Al2Pu (No. 191) / HISS (remark: not the ground state) / theoretical band gap: 0.00 eV [experimental value: Al2Pu (MgCu2 type, Fd-3m): band gap = 0 eV (metallic, no gap)]
ScTaC2 (Pmmn), -3% uniaxial strain along [100] / DFT-PBEsol / theoretical band gap: 0.00 eV
SnAlZr6C2 (No. 225) / SOGGA / theoretical band gap: 0.00 eV
Cu2BiAlSe4 (I-42m), on the lattice of Cu2TlAlSe4 / Hartree-Fock / theoretical band gap: 5.60 eV
GaCa2NaO4 (No. 121) / HSE12 / theoretical band gap: 5.13 eV
AlInCu2S2Se2 (No. 1), under an applied pressure of 4.5 GPa / DFT-HSE06 / theoretical band gap: 1.99 eV
W2TaS2Se4 (No. 156), under an applied pressure of 4 GPa / HSE06+D3(BJ) / theoretical band gap: 0.00 eV
Mo5Ge3 (No. 140), uniaxial [110] strain of -2.25% / DFT-PBEsol / theoretical band gap: 0.00 eV [experimental value: unstrained Mo5Ge3 (I4/mcm): band gap = 0 eV (metallic, no gap)]